First-principles data

- orthorhombic Sr3Zn2Sn2 (100) (space group Immm), slab thickness = 11.4 Å: HSE06 calculated Eg 0.00 eV
- hexagonal HfNiAl (10-10) (space group P-62m), slab thickness = 5.9 Å: r²SCAN E_surf 2.45 J/m²